First-principles data

Calculations on rhombohedral RbLi₂Te in R3m with r2SCAN+rVV10 yield a magnetic moment of 0.00 μB per atom.